Crystal  System  Functional  Remark  Result
wurtzite aluminium nitride  defect pair of aluminum-site germanium and aluminum-site germanium (GeAl–GeAl), charge -1, spin 1/2, about Cs symmetry, nucleus: Al with 4 N at 1.85 to 1.89 Å, 5.0 Å from the atom with the most spin  PBEsol on HSE06 geometries  this charge is never the stable one  e²qQ/h of ²⁷Al 1.45 MHz; spin density integrated over the atom's Voronoi cell 0.003 electrons
alpha-aluminum(III) oxide  defect pair of aluminum-site hafnium and aluminum-site hafnium (HfAl–HfAl), charge 0, spin 1, about Ci symmetry, nucleus: Al with 6 O at 1.77 to 2.03 Å, 3.32 Å from the atom with the most spin, mean of 2 alike  HSE06  the ground state is unsure  e²qQ/h of ²⁷Al -7.96 MHz; quadrupole asymmetry parameter 0.35; spin density integrated over the atom's Voronoi cell 0.006 electrons; s-projected spin magnetization within the atom's PAW sphere 0.003 electrons; site-projected net spin of p character (PAW sphere) 0.003 electrons; atomic d spin population ρ_d (PAW sphere) 0.001 electrons